Si4CSn2Ge (P1, #1) (Cm order with 33% unlike pairs) was studied in PET-OMAD-S (machine-learned potential), where its volume equals 20.1 Å³/atom.
Within DD-r2SCANH, ZnHgMg2S4 (P3m1, #156) is found to have a theoretical bandgap energy of 2.60 eV.
HfScP (P4/nmm, #129) was studied in DFT-r2SCAN, where its density equals 7.540 g cm⁻³, its average nearest-neighbor distance equals 2.725 Å, its a-axis length equals 3.932 Å, its cell length c equals 7.248 Å and its mean P-site bond distance (CN = 9) equals 2.799 Å.
IrCo5 (P-62m) was studied in DFT-PBEsol, where its volume equals 11.0 Å³/atom.
Within HSE06+BSE, Hg3SiS2F6 (P-3m1, #164) is found to have a refractive index at 589 nm including excitonic effects of 2.080.
Within DFT-HSE06, γ''-Ni3Nb is found to have a theoretical bandgap energy of 0.00 eV.
AlFe4VSi2 (R3m, #160) (R3m order with 50% unlike pairs) was studied in MACE-MPA-0 (machine-learned potential), where its configurational energy relative to the ordered R-3m structure containing 100% unlike pairs equals 5.222 meV per atom.
Within DFT-r2SCAN, Hg4ZnSTe4 (Imm2, #44) is found to have a formation energy per atom of -0.26 eV per atom.
C11H15CuCl2N2O2 (P1) (at 4 GPa) was studied in rVV10 (remark: doubtful: the cell isn't fully relaxed), where its electron effective mass m* equals 3.37 m₀.
CBrN (Pmmn, #59) (on the lattice of CIN) was studied in HSE06+D3, where its theoretical bandgap energy equals 6.57 eV.
tellurium tetraiodide (I4_1/amd, #141) (+1.5% uniaxial strain along [001]) was studied in rev-vdW-DF2, where its volume equals 42.0 Å³/atom.
In experiments on unstrained Bi2O3 (β, tetragonal, P-421c), the band gap is 2.58 eV. Within DFT-HSE06, monoclinic bismuth oxide (+4.5% biaxial strain in the (001) plane) is found to have a theoretical minimum vertical band gap of 3.619 eV.
Within MACE-MPA-0 (machine-learned potential), Cu2RhFe5 (I4/mmm, #139) is found to have a c44 of 99.06 GPa, a ν_VRH of 0.366, a vL (polycrystal) of 5.176 km s⁻¹, a polycrystalline transverse sound velocity of 2.382 km s⁻¹ and a ΘD (elastic) of 344.9 K.
Within v2-sregTM, Hf3B4 (Immm, #71) (at 5 GPa) (remark: doubtful: the average over energy may be far from the value at the Fermi level itself, and can even change the other way) is found to have a near-Fermi-level density of states (DOS, window half-width ≈ 0.2 eV) of 0.354 states/eV per atom.
Ag3SbO4 (P-43n) was studied in DFT (LDA), where its near-Fermi-level density of states (DOS, window half-width ≈ 0.4 eV) equals 0.391 states/eV per atom.
Cd2PtY3 (P-3m1, #164) was studied in DFT-r2SCAN, where its near-Fermi-level density of states (DOS, window half-width ≈ 0.2 eV) equals 0.568 states/eV per atom.